First-principles data

Calculations on the gas-phase ion-pair formation e⁻ + Rh(acac)(chd) → Rh(acac)⁻ + chd⁺ + e⁻ (acac: acetylacetonato, chd: 1,3-cyclohexadiene) with ωB97M-V//ωB97X-D3(BJ) (remark: not checked against measurements; the double hybrid and the other functionals disagree; a ground state's spin is unsure; spin-contaminated) yield a thermochemical threshold energy at 0 K of 10.33 eV.
With a collision-limit estimate on CCSD(T)//PBE0-D3(BJ), we obtain for the gas-phase reaction InMe2(CH2SiMe3) → InMe2 + CH2SiMe3 (remark: not checked against measurements) a log10 of an upper bound on the high-pressure rate constant in s⁻¹ (200 °C) of -10.6, a log10 of an upper bound on the high-pressure rate constant in s⁻¹ (300 °C) of -5.2 and a log10 of an upper bound on the high-pressure rate constant in s⁻¹ (400 °C) of -1.5.
Calculations on a single Ti adatom on Ta(110) with GGA-PBEsol (remark: the same calculation in r2SCAN+rVV10 missed its lab check on barriers; functionals disagree on its spin) yield a hopping diffusion barrier in the easiest direction of 0.294 eV.
Calculations on an NbOI2-type monolayer of NbOCl2 (at -2% strain along the halogen-bridged axis with the other axis held, relaxed from a polar start) with DFT-LDA (remark: not checked against measurements) yield a lattice constant along the metal-oxygen chain axis of 3.821 Å, a lattice constant along the halogen-bridged axis of 6.459 Å, a thickness between its outer atomic planes of 3.87 Å, a metal dimerization (long minus short metal-metal distance across the halogen bridges) of 0.706 Å, an in-plane 2D polarization of 89 pC/m and an effective charge of a metal atom over its polar displacement of 10.7 e.
With a mean-field microkinetic model on r²SCAN+rVV10//rev-vdW-DF2 (worse than guessing on published processes), we obtain for thermal ALD of TiSi2 on Si-terminated C54-TiSi2(111) from Ti(CH3)2Cp2, then SiH3CH3 (doses: 10 Pa for 2 s then 100 Pa for 10 s, with 5 s purges) (remark: this model missed its lab check; the model has no sink for the precursor's carbon, so any that stays limits growth; saturation is unsure, as dense layers rebuild the surface; no growth of TiSi2, with solid SiC favoured; that may be false, as this functional puts deposition too far uphill) a net Si growth per cycle (100 °C) of 0.00 atoms/nm², a net Ti growth per cycle (100 °C) of 0.00 atoms/nm², a net Si growth per cycle (200 °C) of 0.00 atoms/nm², a net Ti growth per cycle (200 °C) of 0.00 atoms/nm², a net Si growth per cycle (300 °C) of 0.00 atoms/nm² and a net Ti growth per cycle (300 °C) of 0.00 atoms/nm².
Calculations on Cl migration by the vacancy mechanism in monoclinic ZrO2 (P21/c) (path: the lowest for long-range travel within one plane, on O's site, paired with a vacancy of O, charge +1) with r²SCAN (remark: a rival form or path lies close; not checked against measurements) yield a migration volume (positive if pressure raises the barrier) of 1.4 Å³, a slope of the migration barrier with tensile biaxial strain in the (001) plane of -13 meV/% and a slope of the migration barrier with tensile strain under uniaxial stress along [100] of -18 meV/%.
With r²SCAN, we obtain for O-site vacancy in amorphous quaternary In–Ga–Zn–O, In:Ga:Zn = 1:4:1 (structure 4, 174 atoms per cell, EF = EC, μ = ½E(O2)) (remark: a learned potential made the glass; not checked against measurements) a formation energy at the most stable site (charge +2) of 2.70 eV and a formation energy at the most stable site (charge 0) of 2.76 eV.
With HSE06 on r²SCAN geometries, we obtain for an In atom (bonded to 6 O; 3.84 Å from the defect) at an O vacancy holding one H (charge -1; as H on metal; the missing O was bonded to 1 In, 1 Ga and 1 Zn; nearest metals Zn at 1.9 Å, In at 2.2 Å, Ga at 2.4 Å, Ga at 3.0 Å and Ga at 3.4 Å) in amorphous In-Ga-Zn-O (In:Ga:Zn = 2:1:1) (remark: such values missed their lab check, which had only other elements; a learned potential made the glass; metals trap two of the electrons, and in HSE06 such forms are almost never as stable as charge +1; includes a lasting rearrangement of the glass) a quadrupole coupling C_Q of ¹¹⁵In of -267 MHz.
With PBEsol (partly with r²SCAN force constants) + T-matrix and Boltzmann transport, we obtain for Si-site Fe (Fe_Si) in β-Si3N4 (defect density 1e20 cm-3, -1 charge state, 5 unpaired spins, electron-phonon scattering not included) (remark: the same calculation in r2SCAN missed its lab check on dopants that give free carriers; the defect's scattering is probably a little low; leaves out scattering by the defect's spin or reorientation; this method makes the pure crystal's conductivity far too high) a lattice thermal conductivity at 300 K (perpendicular to c) of 61.6 W/(m K) and a lattice thermal conductivity at 300 K (along c) of 111 W/(m K).
Calculations on the Cd–La pair (neutral atoms, isolated) (state: lowest found, energy reference: free atoms) with scalar-relativistic CCSD(T) (remark: not checked against measurements) yield an interaction energy (3 Å apart) of 0.023 eV.
With HSE, we obtain for Hf-site Al (Al_Hf) in monoclinic HfO2 (charge +1, spin 1, about C1 symmetry, nucleus: O with 3 Hf at 2.14 to 2.20 Å, 2.6 Å from the atom with the most spin) (remark: a lower, rearranged state exists) an isotropic ¹⁷O hyperfine coupling a of -25.2 MHz, an axial ¹⁷O hyperfine coupling b (A∥ = a + 2b) of -59.1 MHz, a quadrupole coupling eQVzz/h of ¹⁷O of -12.5 MHz, a field-gradient asymmetry η of 0.04, a net spin on the atom (in its Voronoi cell) of 0.761 electrons and a net s spin on the atom (in its PAW sphere) of 0.012 electrons.
Calculations on an O atom (bonded to 3 In and 1 Zn; 2.54 Å from the defect) at an O vacancy holding two H (charge +2; as one H on metal and a hydroxyl; the missing O was bonded to 3 In; nearest metals In at 1.8 Å, In at 2.5 Å, In at 2.7 Å, Zn at 3.3 Å and In at 3.5 Å) in amorphous In-Ga-Zn-O (In:Ga:Zn = 3:1:1) with r²SCAN (remark: not checked against measurements; a learned potential made the glass; without the cell's charged background, about 0.2 eV higher per unit of positive charge; with the core hole its sign may differ) yield an initial-state O 1s binding-energy shift (relative to its element's mean in the defect-free film) of -0.17 eV and an initial-state O 1s binding-energy shift (relative to the same atom without the defect) of 0.24 eV.